PBE gives ordered Zn0.25Cd0.75Se0.5Te0.5 in No. 156 an incompressibility of 40 GPa.

MACE-MPA-0 (machine-learned potential) predicts that BaSrPb2O6 in P4/mmm has an incompressibility of 106 GPa.